Calculated properties

a rutile TiO₂ supercell (12 formula units) containing 1 oxygen vacancy and 2 Al substituting for Ti (disorder modeled by one quasirandom supercell at zero stress) was studied in LDA (remark: not checked against measurements), where its energy relative to 0.833 rutile TiO2 + 0.083 corundum Al2O3 equals 164.7 meV per formula unit.